| crystal | theory | remark | result |
|---|---|---|---|
| amorphous Si74Al26 oxide | r2SCAN+rVV10 | a learned potential made the glass | density 2.325 g/cm³; Young's modulus 74.6 GPa; mean coordination of the cations 4.01; mean bond length 1.653 Å; formation energy -2.98 eV/atom |
| non-crystalline SbSe | r2SCAN+rVV10 | a learned potential made the glass | density 5.417 g/cm³; Young's modulus 21.7 GPa; mean coordination 2.64; mean bond length 2.701 Å; formation energy -0.127 eV/atom |
| a-W-Cu-P (15 at.% Cu and 5 at.% P, balance W) | r²SCAN | a learned potential made the glass | density 16.95 g/cm³; mean coordination 12.5; mean bond length 2.818 Å; formation energy 0.380 eV/atom |
| non-crystalline La-Y-O (cation ratio La:Y = 63:37) | r2SCAN+rVV10 | a learned potential made the glass | density 5.804 g/cm³; Young's modulus 81.0 GPa; mean coordination of the cations 6.11; mean bond length 2.385 Å; formation energy -3.70 eV/atom |
| amorphous Si45Al42Hf13 oxide | r2SCAN+rVV10 | a learned potential made the glass | density 3.546 g/cm³; Young's modulus 97.9 GPa; mean coordination of the cations 4.45; mean bond length 1.786 Å; formation energy -3.13 eV/atom |
| non-crystalline SiLaON (37.7 at.% Si, 3.7 at.% La, 13.5 at.% O and 45.1 at.% N) | r2SCAN+rVV10 | a learned potential made the glass | density 3.380 g/cm³; Young's modulus 195 GPa; mean coordination of the cations 4.26; mean bond length 1.852 Å; formation energy -1.54 eV/atom |
| amorphous W69Hf31 | r²SCAN | a learned potential made the glass | density 16.71 g/cm³; mean coordination 12.6; mean bond length 2.962 Å; formation energy 0.279 eV/atom |
| amorphous Y55Si38Al7 oxide | r2SCAN+rVV10 | a learned potential made the glass | density 4.105 g/cm³; Young's modulus 103 GPa; mean coordination of the cations 5.43; mean bond length 2.095 Å; formation energy -3.50 eV/atom |
| non-crystalline silicon potassium oxide (Si₀.₇₅K₀.₂₅O₁.₆₂₅) | r2SCAN+rVV10 | a learned potential made the glass | density 2.192 g/cm³; Young's modulus 39.7 GPa; mean coordination of the cations 4.56; mean bond length 2.040 Å; formation energy -2.86 eV/atom |
| non-crystalline tin gallium germanium oxide (Sn₀.₅₁Ga₀.₃₂Ge₀.₁₇O₁.₈₄) | r2SCAN+rVV10 | a learned potential made the glass | density 6.006 g/cm³; Young's modulus 129 GPa; mean coordination of the cations 5.34; mean bond length 1.986 Å; formation energy -1.80 eV/atom |
| non-crystalline hafnium aluminum zirconium silicon oxide (Hf₀.₆₄Al₀.₁₈Zr₀.₁₂Si₀.₀₆O₁.₉₁) | r2SCAN+rVV10 | a learned potential made the glass | density 7.737 g/cm³; Young's modulus 150 GPa; mean coordination of the cations 6.02; mean bond length 2.054 Å; formation energy -3.59 eV/atom |
| non-crystalline Se-Sb-As (26 at.% Sb and 25 at.% As, balance Se) | r2SCAN+rVV10 | a learned potential made the glass | density 5.021 g/cm³; Young's modulus 20.5 GPa; mean coordination 2.56; mean bond length 2.574 Å; formation energy -0.0897 eV/atom |
| a-Ni-Co-Fe-B (30 at.% Co, 20 at.% Fe and 12 at.% B, balance Ni) | r²SCAN | a learned potential made the glass | density 8.346 g/cm³; mean coordination 12.2; mean bond length 2.452 Å; formation energy 0.0277 eV/atom |
| non-crystalline Te-Ge-S (35 at.% Ge and 25 at.% S, balance Te) | r2SCAN+rVV10 | a learned potential made the glass | density 4.595 g/cm³; Young's modulus 24.1 GPa; mean coordination 2.70; mean bond length 2.497 Å; formation energy -0.0694 eV/atom |
| non-crystalline YHfON (25.4 at.% Y, 16.2 at.% Hf, 33.8 at.% O and 24.5 at.% N) | r2SCAN+rVV10 | a learned potential made the glass | density 6.898 g/cm³; Young's modulus 121 GPa; mean coordination of the cations 5.64; mean bond length 2.241 Å; formation energy -2.89 eV/atom |
| a-W-Mo-Zr (21 at.% Mo and 12 at.% Zr, balance W) | r²SCAN | a learned potential made the glass | density 14.93 g/cm³; mean coordination 12.8; mean bond length 2.929 Å; formation energy 0.347 eV/atom |
| non-crystalline silicon barium oxide (Si₀.₇Ba₀.₃O₁.₇) | r2SCAN+rVV10 | a learned potential made the glass | density 3.481 g/cm³; Young's modulus 53.8 GPa; mean coordination of the cations 5.04; mean bond length 2.157 Å; formation energy -3.11 eV/atom |
| amorphous Bi69Ti31 oxide | r2SCAN+rVV10 | a learned potential made the glass | density 7.535 g/cm³; Young's modulus 63.9 GPa; mean coordination of the cations 5.45; mean bond length 2.192 Å; formation energy -2.02 eV/atom |
| non-crystalline tantalum lutetium hafnium oxide (Ta₀.₅Lu₀.₃₃Hf₀.₁₇O₂.₀₈₅) | r2SCAN+rVV10 | a learned potential made the glass | density 8.627 g/cm³; Young's modulus 112 GPa; mean coordination of the cations 6.17; mean bond length 2.096 Å; formation energy -3.38 eV/atom |
| amorphous Si30Ge18Te36Se16 | r2SCAN+rVV10 | a learned potential made the glass | density 4.308 g/cm³; Young's modulus 25.5 GPa; mean coordination 2.94; mean bond length 2.497 Å; formation energy -0.0296 eV/atom |
| non-crystalline SiMgBON (34.2 at.% Si, 2.3 at.% Mg, 1.9 at.% B, 37.6 at.% O and 24 at.% N) | r2SCAN+rVV10 | a learned potential made the glass | density 2.701 g/cm³; Young's modulus 138 GPa; mean coordination of the cations 3.97; mean bond length 1.695 Å; formation energy -2.10 eV/atom |
| amorphous Al55Ta34Si11 oxide | r2SCAN+rVV10 | a learned potential made the glass | density 5.024 g/cm³; Young's modulus 113 GPa; mean coordination of the cations 4.82; mean bond length 1.847 Å; formation energy -3.10 eV/atom |
| non-crystalline silicon barium aluminum oxide (Si₀.₆₅Ba₀.₂₃Al₀.₁₂O₁.₇₁) | r2SCAN+rVV10 | a learned potential made the glass | density 3.223 g/cm³; Young's modulus 58.0 GPa; mean coordination of the cations 4.78; mean bond length 2.064 Å; formation energy -3.12 eV/atom |
| non-crystalline tantalum aluminum zirconium barium oxide (Ta₀.₅₉Al₀.₁₈Zr₀.₁₈Ba₀.₀₅O₂.₁₅₅) | r2SCAN+rVV10 | a learned potential made the glass | density 6.605 g/cm³; Young's modulus 99.3 GPa; mean coordination of the cations 5.71; mean bond length 2.039 Å; formation energy -3.18 eV/atom |